* low-density a-InGaZnO₄ (ρ = 4.75 g/cm³), Ga atom (bonded to 4 O at 1.81 to 1.88 Å) (the higher in coupling of 2 such), pristine, quenched model 1: HSE06 on r²SCAN geometries (remark: such values missed their lab check; a learned potential made the glass) ⁷¹Ga C_Q 18.1 MHz